First-principles data

At the r2SCAN+U level, Sr2FeSbO6 [I4/m] shows an electron occupation of the 2p subshell per oxygen atom of 5.2 and an O 2p-band center vs. VBM (occupied states) of -2.27 eV.
According to r²SCAN, monoclinic Pd<sub>5</sub>Cu<sub>2</sub>Au<sub>5</sub> [C2/m] has an electron occupation of the 4d subshell per palladium atom of 9.4, an occupied Pd 4d band centre relative to E<sub>F</sub> of -2.19 eV, an electron occupation of the 3d subshell per copper atom of 9.8, an occupied Cu 3d band centre relative to E<sub>F</sub> of -2.04 eV, an electron occupation of the 5d subshell per gold atom of 9.7 and an occupied Au 5d band centre relative to E<sub>F</sub> of -4.20 eV.
According to r²SCAN, tetragonal Ti<sub>5</sub>MoPd<sub>4</sub> [P4/mmm] has an electron occupation of the 3d subshell per titanium atom of 2.8, an occupied Ti 3d band centre relative to E<sub>F</sub> of -1.98 eV, an electron occupation of the 4d subshell per molybdenum atom of 5.5, an occupied Mo 4d band centre relative to E<sub>F</sub> of -1.78 eV, an electron occupation of the 4d subshell per palladium atom of 9.2 and an occupied Pd 4d band centre relative to E<sub>F</sub> of -4.08 eV.
According to r²SCAN, orthorhombic YPd<sub>4</sub>Sn [Pbam] has an electron occupation of the 4d subshell per yttrium atom of 1.8, an occupied Y 4d band centre relative to E<sub>F</sub> of -2.86 eV, an electron occupation of the 4d subshell per palladium atom of 9.4, an occupied Pd 4d band centre relative to E<sub>F</sub> of -3.09 eV, an electron occupation of the 5s subshell per tin atom of 1.3 and an occupied Sn 5s band centre relative to E<sub>F</sub> of -8.41 eV.
According to r²SCAN, trigonal Tm<sub>2</sub>O<sub>2</sub>(CN<sub>2</sub>) [P-3m1] has an electron occupation of the 2p subshell per nitrogen atom of 3.9 and a N 2p-band center vs. VBM (occupied states) of -3.01 eV.
According to r2SCAN+U, monoclinic La<sub>5</sub>NiFe<sub>4</sub>O<sub>15</sub> [C2/m] has an electron occupation of the 3d subshell per iron atom of 5.6, an occupied Fe 3d band centre relative to E<sub>F</sub> of -5.60 eV, an electron occupation of the 2p subshell per oxygen atom of 5.0 and an occupied O 2p band centre relative to E<sub>F</sub> of -2.70 eV.
According to r2SCAN+U, Rb4NaPu3O12 [C2/m] has an electron occupation of the 2p subshell per oxygen atom of 4.6 and an O 2p-band center vs. VBM (occupied states) of -2.60 eV.
At the r²SCAN level, AmP2O7 [Pca21] shows an electron occupation of the 6d subshell per americium atom of 1.3, an Am 6d-band center vs. VBM (occupied states) of -4.07 eV, an electron occupation of the 5f subshell per americium atom of 5.8, an Am 5f-band center vs. VBM (occupied states) of -1.14 eV, an electron occupation of the 3p subshell per phosphorus atom of 1.1 and a P 3p-band center vs. VBM (occupied states) of -5.52 eV.
According to r²SCAN, orthorhombic K<sub>2</sub>Sb(SO<sub>4</sub>)F<sub>3</sub> [P2<sub>1</sub>2<sub>1</sub>2<sub>1</sub>] has an electron occupation of the 3p subshell per potassium atom of 6.0, a K 3p-band center vs. VBM (occupied states) of -11.00 eV, an electron occupation of the 5s subshell per antimony atom of 1.6, a Sb 5s-band center vs. VBM (occupied states) of -5.24 eV, an electron occupation of the 5p subshell per antimony atom of 1.3 and a Sb 5p-band center vs. VBM (occupied states) of -3.75 eV.
At the r²SCAN level, tetragonal aluminum arsenate [I-4] shows an electron occupation of the 2p subshell per oxygen atom of 5.1 and an O 2p-band center vs. VBM (occupied states) of -1.77 eV.
According to r2SCAN+U, monoclinic Tl<sub>2</sub>PbNpI<sub>8</sub> [P2/m] has an electron occupation of the 6d subshell per neptunium atom of 2.3, an electron occupation of the 5f subshell per neptunium atom of 3.9, a Np 5f-band center vs. VBM (occupied states) of -1.97 eV, an electron occupation of the 5p subshell per iodine atom of 5.2 and an I 5p-band center vs. VBM (occupied states) of -1.63 eV.
According to r²SCAN, orthorhombic Sc<sub>2</sub>Ir<sub>2</sub>Ga [Immm] has an electron occupation of the 4p subshell per gallium atom of 2.4 and an occupied Ga 4p band centre relative to E<sub>F</sub> of -3.68 eV.
According to r2SCAN+U, monoclinic MgCrP<sub>2</sub>O<sub>7</sub> [P2<sub>1</sub>/c] has an electron occupation of the 3d subshell per chromium atom of 4.4, a Cr 3d-band center vs. VBM (occupied states) of -1.59 eV, an electron occupation of the 3p subshell per phosphorus atom of 1.0, a P 3p-band center vs. VBM (occupied states) of -7.72 eV, an electron occupation of the 2p subshell per oxygen atom of 5.0 and an O 2p-band center vs. VBM (occupied states) of -5.55 eV.
According to r²SCAN, cubic BaPd<sub>4</sub>Si<sub>12</sub> [Im-3] has an electron occupation of the 5p subshell per barium atom of 5.9, an occupied Ba 5p band centre relative to E<sub>F</sub> of -12.83 eV, an electron occupation of the 4d subshell per palladium atom of 9.2, an occupied Pd 4d band centre relative to E<sub>F</sub> of -4.02 eV, an electron occupation of the 3p subshell per silicon atom of 2.7 and an occupied Si 3p band centre relative to E<sub>F</sub> of -3.19 eV.
According to r²SCAN, tetragonal Ra<sub>3</sub>TiO<sub>5</sub> [I4/mcm] has an electron occupation of the 3d subshell per titanium atom of 2.2, a Ti 3d-band center vs. VBM (occupied states) of -3.37 eV, an electron occupation of the 2p subshell per oxygen atom of 5.2 and an O 2p-band center vs. VBM (occupied states) of -2.42 eV.
At the r²SCAN level, rhombohedral silver fulminate (AgCNO) shows an electron occupation of the 2p subshell per nitrogen atom of 2.7 and a N 2p-band center vs. VBM (occupied states) of -6.10 eV.
At the r²SCAN level, hexagonal La<sub>3</sub>NiGa<sub>3</sub>Ge<sub>2</sub> [P-62m] shows an electron occupation of the 4p subshell per germanium atom of 2.7 and an occupied Ge 4p band centre relative to E<sub>F</sub> of -2.14 eV.
At the r²SCAN level, PdAu6Sn [Amm2] shows an electron occupation of the 4d subshell per palladium atom of 9.5, an occupied Pd 4d band centre relative to E<sub>F</sub> of -2.45 eV, an electron occupation of the 5d subshell per gold atom of 9.7, an occupied Au 5d band centre relative to E<sub>F</sub> of -4.44 eV, an electron occupation of the 5s subshell per tin atom of 1.6 and an occupied Sn 5s band centre relative to E<sub>F</sub> of -7.60 eV.
According to r²SCAN, cubic EuPtGe [P2<sub>1</sub>3] has an electron occupation of the 4s subshell per germanium atom of 1.4, an occupied Ge 4s band centre relative to E<sub>F</sub> of -9.09 eV, an electron occupation of the 4p subshell per germanium atom of 2.9 and an occupied Ge 4p band centre relative to E<sub>F</sub> of -3.22 eV.
According to r²SCAN, Rb5EuMo4O16 [P2/m] has an electron occupation of the 4p subshell per rubidium atom of 6.0, a Rb 4p-band center vs. VBM (occupied states) of -8.31 eV, an electron occupation of the 5d subshell per europium atom of 1.1, a Eu 5d-band center vs. VBM (occupied states) of -2.70 eV, an electron occupation of the 4f subshell per europium atom of 6.2 and a Eu 4f-band center vs. VBM (occupied states) of -0.84 eV.
According to r2SCAN+rVV10, monoclinic La<sub>4</sub>InTe<sub>2</sub>Se [P2/m] has an electron occupation of the 5d subshell per lanthanum atom of 2.1, an occupied La 5d band centre relative to E<sub>F</sub> of -2.55 eV, an electron occupation of the 4f subshell per lanthanum atom of 0.1, an occupied La 4f band centre relative to E<sub>F</sub> of -2.01 eV, an electron occupation of the 5s subshell per indium atom of 1.2 and an occupied In 5s band centre relative to E<sub>F</sub> of -5.09 eV.
At the r²SCAN level, BCuPt3 [No. 166] shows an electron occupation of the 5d subshell per platinum atom of 8.9, an occupied Pt 5d band centre relative to E<sub>F</sub> of -3.66 eV, an electron occupation of the 3d subshell per copper atom of 9.8, an occupied Cu 3d band centre relative to E<sub>F</sub> of -1.94 eV, an electron occupation of the 2p subshell per boron atom of 2.4 and an occupied B 2p band centre relative to E<sub>F</sub> of -5.59 eV.
At the r²SCAN level, tetragonal MgCoSn<sub>4</sub> [I4/mcm] shows an electron occupation of the 3d subshell per cobalt atom of 8.0, an occupied Co 3d band centre relative to E<sub>F</sub> of -2.08 eV, an electron occupation of the 5s subshell per tin atom of 1.6, an occupied Sn 5s band centre relative to E<sub>F</sub> of -7.23 eV, an electron occupation of the 5p subshell per tin atom of 2.7 and an occupied Sn 5p band centre relative to E<sub>F</sub> of -3.57 eV.
At the r²SCAN level, orthorhombic ZrPt<sub>2</sub> [Pnma] shows an electron occupation of the 4d subshell per zirconium atom of 2.9, an occupied Zr 4d band centre relative to E<sub>F</sub> of -3.68 eV, an electron occupation of the 5d subshell per platinum atom of 8.9 and an occupied Pt 5d band centre relative to E<sub>F</sub> of -4.04 eV.